First-principles data

We ran r2SCAN on Sc$_2$CoRu$_2$Ir in C2/m (remark: doubtful: the reference from which the result counts may be unsound) and found that its formation energy referenced to the R$\bar{3}$m phases of Sc$_2$Ru$_3$Ir and Sc$_2$Co$_3$Ir is -45.85 meV per atom.